First-principles data

| formula | space group | system | functional | remark | computed band-gap energy [eV] |
|---|---|---|---|---|---|
| AgLiCO3 | P1, no. 1 | P1 ordering, 50% unlike pairs | HSE06@PBE | - | 3.14 |
| alumotantite (TaAlO4) | - | - | HSE06@PBE | - | 5.29 |
| MnCoLi6N4 | I222, no. 23 | biaxially strained by -1.5% in the (001) plane | WC | doubtful | 0.00 |
| CdZnO2 | P3m1 | - | HSE06 hybrid DFT | - | 1.47 |